Simulation summary

| crystal | space group | case | functional | index of refraction at λ = 589 nm with spin–orbit interaction (if hν is below the direct bandgap) | Δn at 589 nm (with SOC, for hν < direct E<sub>g</sub>) |
|---|---|---|---|---|---|
| PbSCNCl | P-1, #2 | gap: HSE06, wavelength: 589, thickness: 500 | PBE with spin-orbit coupling, by independent particles and with the shift to HSE06's gap, at 589 nm | 2.44 | 0.748 |